First-principles data

Al_1 on Ni(111); RPBE; distance to the nearest Ni atom (at its lowest site): 2.36 Å; height above the clean surface's outermost atom (at its lowest site): 1.84 Å; Bader charge (at its lowest site): 0.97 e; magnitude of its Hirshfeld spin moment (at its lowest site): 0.08 μB; energy in the hcp hollow less that in the fcc hollow: -0.017 eV
individual Rh atom on an uncovered NiAl(110) substrate; r²SCAN+rVV10; distance to the nearest Ni atom (at the easiest hop's saddle): 2.29 Å; height above the clean surface's outermost atom (at the easiest hop's saddle): 1.63 Å; Bader charge (at the easiest hop's saddle): -0.85 e; magnitude of its Hirshfeld spin moment (at the easiest hop's saddle): 0.80 μB
single adatom of Cu on W(110) with one quarter of its top-layer sites taken by Ni; r²SCAN+rVV10 (remark: the added element's arrangement is assumed); distance to the nearest Ni atom (at its lowest site): 2.33 Å; height above the clean surface's outermost atom (at its lowest site): 1.60 Å; Bader charge (at its lowest site): -0.22 e; magnitude of its Hirshfeld spin moment (at its lowest site): 0.00 μB
a single Cu adatom on two layers of pseudomorphic Ni on Cu(100); DFT-PBEsol (remark: the added element's arrangement is assumed); distance to the nearest Ni atom (at the easiest hop's saddle): 2.26 Å; height above the clean surface's outermost atom (at the easiest hop's saddle): 1.78 Å; Bader charge (at the easiest hop's saddle): 0.06 e; magnitude of its Hirshfeld spin moment (at the easiest hop's saddle): 0.02 μB
isolated Ni adatom on one pseudomorphic Ni layer grown on Ru(0001); DFT-PBEsol (remark: it's partly embedded in the top layer; the added element's arrangement is assumed); distance to the nearest Ni atom (at its lowest site): 2.17 Å; height above the clean surface's outermost atom (at its lowest site): 0.59 Å; Bader charge (at its lowest site): -0.06 e; magnitude of its Hirshfeld spin moment (at its lowest site): 0.40 μB
single adatom of Cu on Ta(110) with one quarter of its top-layer sites taken by Ni; DFT-PBEsol (remark: the added element's arrangement is assumed); distance to the nearest Ni atom (at its lowest site): 2.36 Å; height above the clean surface's outermost atom (at its lowest site): 1.54 Å; Bader charge (at its lowest site): -0.37 e; magnitude of its Hirshfeld spin moment (at its lowest site): 0.00 μB
lone Si adatom on the bare (010) face of NiSi (space group No. 62 in the Pnma setting, b shortest); r²SCAN+rVV10 (remark: the thin slab distorts; the surface is metastable, as it has a lower form); distance to the nearest Ni atom (at its lowest site): 2.31 Å; height above the clean surface's outermost atom (at its lowest site): 0.79 Å; Bader charge (at its lowest site): 0.20 e; magnitude of its Hirshfeld spin moment (at its lowest site): 0.00 μB